| crystal | space group | system | theory | result |
|---|---|---|---|---|
| C10H14CdN4O4 | P-1 | (021) face, outermost layer N, subsurface H | r2SCAN+rVV10 | surface relaxation Δz of the outer N atoms (relative to the slab center, outward positive) -0.18 Å |
| potassium metaphosphate (KPO3) | P2_1/c | N incorporated on the O sublattice, 4e site at (0.16, 0.04, 0.14), most favorable growth conditions for the defect | r2SCAN with HSE06 band edges | formation energy in the +1 charge state with the Fermi level at the valence band maximum 1.42 eV; formation energy in the 0 charge state with the Fermi level at the valence band maximum 1.84 eV; formation energy in the -1 charge state with the Fermi level at the valence band maximum 4.67 eV |